According to GGA-PBEsol, AuSi$_2$N$_3$ in #36 has a computed smallest direct gap of 1.740 eV.

According to HSE, LaAl$_2$BO$_6$ in #155 has a computed smallest direct gap of 4.727 eV.